Calculated properties

With DD-PBE0 on HSE06 geometries, we obtain for the phosphorus-nitrogen pair (P_Si–N_O) in hafnon (HfSiO4) (charge +1, spin 1/2, about Cs symmetry, nucleus: O with 1 P at 1.54 Å and 2 Hf at 2.21 to 2.36 Å, 2.66 Å from the atom with the most spin, mean of 2 alike) a ¹⁷O Fermi contact term of -2.99 MHz, an anisotropic ¹⁷O hyperfine coupling constant b (A∥ = a + 2b) of -5.24 MHz, a quadrupolar coupling constant χ of oxygen-17 of -5.45 MHz and an integrated spin magnetization in the atom's Voronoi volume of 0.026 electrons.
With DD-PBE0 on HSE06 geometries, we obtain for Hf on Si's site next to N on O's site in alpha-quartz SiO2 (P3221) (charge +2, spin 1/2, about C1 symmetry, nucleus: O with 2 Si at 1.58 to 1.64 Å, 2.76 Å from the atom with the most spin) a ¹⁷O Fermi contact term of -4.87 MHz, an anisotropic ¹⁷O hyperfine coupling constant b (A∥ = a + 2b) of -3.51 MHz, a quadrupolar coupling constant χ of oxygen-17 of -5.54 MHz and an integrated spin magnetization in the atom's Voronoi volume of 0.017 electrons.
Calculations on Nb on Zr's site next to Si on Zr's site in monoclinic ZrO2 (P21/c) (charge -1, spin 1, about C1 symmetry, nucleus: O with 3 Zr at 2.15 to 2.22 Å and 1 Nb at 2.30 Å, 2.3 Å from the atom with the most spin) with DD-PBE0 on HSE06 geometries yield a ¹⁷O Fermi contact term of 1.79 MHz, an anisotropic ¹⁷O hyperfine coupling constant b (A∥ = a + 2b) of 0.99 MHz, a quadrupolar coupling constant χ of oxygen-17 of -1.33 MHz and an integrated spin magnetization in the atom's Voronoi volume of 0.042 electrons.
With PBEsol on HSE06 geometries, we obtain for Al on Hf's site next to Lu on Hf's site in monoclinic HfO2 (P21/c) (charge -1, spin 1/2, about C1 symmetry, nucleus: O with 3 Hf at 2.04 to 2.13 Å, 4.92 Å from the atom with the most spin) (remark: this charge is never the stable one) a ¹⁷O Fermi contact term of -2.04 MHz, an anisotropic ¹⁷O hyperfine coupling constant b (A∥ = a + 2b) of -3.33 MHz and an integrated spin magnetization in the atom's Voronoi volume of 0.020 electrons.
Calculations on the hydrogen-boron pair (H_i–B_Mg) in MgO (No. 225) (charge +1, spin 1/2, about Cs symmetry, nucleus: O with 1 B at 1.47 Å and 4 Mg at 2.12 to 2.24 Å, 1.47 Å from the atom with the most spin) with DD-PBE0 on HSE06 geometries (remark: this charge is never the stable one) yield a ¹⁷O Fermi contact term of -18.0 MHz, an anisotropic ¹⁷O hyperfine coupling constant b (A∥ = a + 2b) of -5.35 MHz, a quadrupolar coupling constant χ of oxygen-17 of -4.44 MHz and an integrated spin magnetization in the atom's Voronoi volume of 0.029 electrons.
With PBEsol on HSE06 geometries, we obtain for C on O's site next to Ta on Hf's site in HfZrO4 (Pc) (polar orthorhombic phase, Hf and Zr in alternate (001) planes, charge 0, spin 1/2, on the O site with 2 Hf and 1 Zr at a mean 2.11 Å, about C1 symmetry, nucleus: O with 2 Hf at 2.05 to 2.15 Å and 1 Zr at 2.14 Å, 2.72 Å from the atom with the most spin) (remark: this charge is never the stable one) a ¹⁷O Fermi contact term of -14.1 MHz, an anisotropic ¹⁷O hyperfine coupling constant b (A∥ = a + 2b) of -6.95 MHz, a quadrupolar coupling constant χ of oxygen-17 of 1.41 MHz and an integrated spin magnetization in the atom's Voronoi volume of 0.047 electrons.
Calculations on a lithium dopant on a gallium site (Li_Ga) in β-Ga2O3 (charge 0, spin 1, on the Ga site with 4 O at a mean 1.84 Å, about C1 symmetry, nucleus: O with 1 Li at 1.97 Å and 2 Ga at 2.02 Å, with the most spin) with DD-PBE0 on HSE06 geometries yield a ¹⁷O Fermi contact term of -24.9 MHz, an anisotropic ¹⁷O hyperfine coupling constant b (A∥ = a + 2b) of -67.5 MHz, a quadrupolar coupling constant χ of oxygen-17 of -14.9 MHz and an integrated spin magnetization in the atom's Voronoi volume of 0.929 electrons.
With DD-PBE0 on HSE06 geometries, we obtain for vanadium (V, which isn't a vacancy) on Zn's site in wurtzite ZnO (P63mc) (charge +1, spin 1, about C3v symmetry, nucleus: O with 1 V at 1.91 Å and 3 Zn at 2.02 to 2.04 Å, 1.91 Å from the atom with the most spin, mean of 3 alike) a ¹⁷O Fermi contact term of 2.82 MHz, an anisotropic ¹⁷O hyperfine coupling constant b (A∥ = a + 2b) of 1.93 MHz, a quadrupolar coupling constant χ of oxygen-17 of -0.36 MHz and an integrated spin magnetization in the atom's Voronoi volume of 0.029 electrons.
Calculations on the zinc-carbon pair (Zn_Al–C_Al) in α-Al2O3 (No. 167) (charge -1, spin 1/2, about C1 symmetry, nucleus: O with 1 C at 1.39 Å and 3 Al at 1.95 to 2.22 Å, 1.39 Å from the atom with the most spin) with PBEsol on HSE06 geometries yield a ¹⁷O Fermi contact term of -11.6 MHz, an anisotropic ¹⁷O hyperfine coupling constant b (A∥ = a + 2b) of -14.0 MHz, a quadrupolar coupling constant χ of oxygen-17 of -8.68 MHz and an integrated spin magnetization in the atom's Voronoi volume of 0.078 electrons.
With PBEsol on HSE06 geometries, we obtain for the gallium-gallium pair (Ga_Ge–Ga_Ge) in rutile GeO2 (No. 136) (charge 0, spin 1, about Cs symmetry, nucleus: O with 3 Ge at 1.89 to 1.90 Å, 4.9 Å from the atom with the most spin, mean of 2 alike) (remark: not a gapped ground state in this method) a ¹⁷O Fermi contact term of -1.31 MHz, an anisotropic ¹⁷O hyperfine coupling constant b (A∥ = a + 2b) of -3.47 MHz, a quadrupolar coupling constant χ of oxygen-17 of 7.03 MHz and an integrated spin magnetization in the atom's Voronoi volume of 0.043 electrons.
With PBEsol on HSE06 geometries, we obtain for Sr on La's site next to Y on La's site in hexagonal La2O3 (P-3m1) (charge 0, spin 1/2, about C1 symmetry, nucleus: O with 1 Y at 2.24 Å, 1 Sr at 2.45 Å, 2 La at 2.45 to 2.68 Å and 1 O at 2.49 Å, 2.49 Å from the atom with the most spin) (remark: a lower, rearranged state exists) a ¹⁷O Fermi contact term of -27.6 MHz, an anisotropic ¹⁷O hyperfine coupling constant b (A∥ = a + 2b) of -54.9 MHz, a quadrupolar coupling constant χ of oxygen-17 of -6.50 MHz and an integrated spin magnetization in the atom's Voronoi volume of 0.371 electrons.
Calculations on a gold dopant on a tin site (Au_Sn) in rutile SnO2 (charge -1, spin 1, about D2h symmetry, nucleus: O with 2 Sn at 2.02 Å and 1 Au at 2.16 Å, 2.16 Å from the atom with the most spin, mean of 4 alike) with PBEsol on HSE06 geometries (remark: the ground state is unsure) yield a ¹⁷O Fermi contact term of -41.5 MHz, an anisotropic ¹⁷O hyperfine coupling constant b (A∥ = a + 2b) of -12.2 MHz, a quadrupolar coupling constant χ of oxygen-17 of 7.56 MHz and an integrated spin magnetization in the atom's Voronoi volume of 0.155 electrons.
Calculations on the oxygen-oxygen pair (O_i–O_i) in bixbyite Y2O3 (charge +1, spin 1/2, about C1 symmetry, nucleus: O with 1 O at 1.32 Å and 2 Y at 2.30 to 2.32 Å, part of the defect and with the most spin) with hybrid DFT (HSE06) yield a ¹⁷O Fermi contact term of -47.8 MHz, an anisotropic ¹⁷O hyperfine coupling constant b (A∥ = a + 2b) of -96.5 MHz, a quadrupolar coupling constant χ of oxygen-17 of 15.1 MHz, an asymmetry of the EFG tensor of 0.78, an integrated spin magnetization in the atom's Voronoi volume of 0.546 electrons and a s-orbital spin population in the atom's PAW sphere of 0.009 electrons.